Heusler Ni2MnGe was studied in DFT (r2SCAN), where its pressure coefficient of the highest-frequency mode equals 2.8 cm-1/GPa, its Gruneisen parameter of the highest phonon mode equals 1.92, its minimum mode Grüneisen parameter for frequencies at or above 50 cm-1 equals 1.92 and its B0 equals 173 GPa. Within DFT (r2SCAN), CaPtSi3 [I4mm] (remark: In frozen waves, with the same functional and other k-points, the mode nearest to the one at 259 cm⁻¹ lies at 270, so that frequency is doubtful) is found to have a pressure coefficient of the highest-frequency mode of 6.2 cm-1/GPa, a Gruneisen parameter of the highest phonon mode of 1.72, a minimum mode Grüneisen parameter for frequencies at or above 50 cm-1 of 0.7 and a B0 of 111 GPa. Within DFT (r2SCAN), Zr2V3Ru [P63/mmc] is found to have a pressure coefficient of the highest-frequency mode of 3.3 cm-1/GPa, a Gruneisen parameter of the highest phonon mode of 1.65 and a B0 of 161 GPa. Within DFT (r2SCAN), spinel Cu2GeO4 [I41/amd] is found to have a pressure coefficient of the highest-frequency mode of 0.9 cm-1/GPa, a Gruneisen parameter of the highest phonon mode of 0.08, a minimum mode Grüneisen parameter for frequencies at or above 50 cm-1 of -0.7 and a B0 of 70 GPa. hexagonal SrGaSn [P63/mmc] was studied in DFT (r2SCAN), where its pressure coefficient of the highest-frequency mode equals 5.3 cm-1/GPa, its Gruneisen parameter of the highest phonon mode equals 1.08, its minimum mode Grüneisen parameter for frequencies at or above 50 cm-1 equals 0.2 and its B0 equals 41 GPa. cubic ZrNi4Zn [F-43m] was studied in DFT (r2SCAN), where its pressure coefficient of the highest-frequency mode equals 4.2 cm-1/GPa, its Gruneisen parameter of the highest phonon mode equals 2.03, its minimum mode Grüneisen parameter for frequencies at or above 50 cm-1 equals 0.6 and its B0 equals 187 GPa. Within DFT (r2SCAN), Ni3Sn-type ZrNi3 is found to have a pressure coefficient of the highest-frequency mode of 3.0 cm-1/GPa, a Gruneisen parameter of the highest phonon mode of 2.10, a minimum mode Grüneisen parameter for frequencies at or above 50 cm-1 of 1.26 and a B0 of 187 GPa. Within r2SCAN+rVV10, tetragonal Ta2Se [P4/nmm] is found to have a pressure coefficient of the highest-frequency mode of 3.3 cm-1/GPa, a Gruneisen parameter of the highest phonon mode of 1.01, a minimum mode Grüneisen parameter for frequencies at or above 50 cm-1 of 0.28 and a B0 of 67 GPa.